DFT results

Within PW91, tetragonal CdCuNiTi (P4mm, tetragonal) (remark: doubtful: it includes the strain energy of another functional's geometry) is found to have an E_f of -0.18 eV/atom.

trigonal ZnMgO2 (P3m1, trigonal) ((0001) in-plane biaxial strain of +1%, no out-of-plane cell relaxation) was studied in PET-OMat-S (machine-learned potential), where its E_strain equals 2.198 meV/atom and its mean in-plane stress σ_∥ (positive = tensile) equals 2.791 GPa.

monoclinic Ni3PdGe4 (Pm, monoclinic) (at a pressure of 6 GPa) was studied in r2SCAN, where its mean density of states in a window of roughly ±0.2 eV centred on E_F equals 0.300 states/eV per atom.

Within HSE06@PBE, orthorhombic KRbSe3 (Cmc21, orthorhombic) is found to have a computed bandgap energy of 1.50 eV.

Within r2SCAN+D3(BJ), rhombohedral Bi3SbSe6 (R-3m, rhombohedral) is found to have a computed bandgap energy of 0.24 eV.

Within PBEsol, rhombohedral CrTiN2 (R-3m, rhombohedral) (at a pressure of 1.5 GPa) is found to have an a of 2.975 Å, a c of 13.79 Å, a theoretical density of 6.026 g/cc, an average nearest-neighbor distance ⟨d_NN⟩ of 2.056 Å, a minimum distance from N to its nearest neighbors of 2.046 Å and a d_max from N to its first coordination shell of 2.088 Å.

Within PBEsol, LaIr3 (R-3m) (+0.8% biaxial strain in the (0001) plane) is found to have an E_strain of 2.636 meV/atom and a mean in-plane stress σ_∥ (positive = tensile) of 2.888 GPa.

Within GFN1-xTB (tight binding), cubic Ge7C (P-43m, cubic) (remark: without LO-TO splitting) is found to have a highest phonon wavenumber at q = 0 (without LO–TO splitting) of 311 cm^-1.